RbErZnS3 [Cmcm] | r2SCAN+rVV10 | electron band mass 0.62 m₀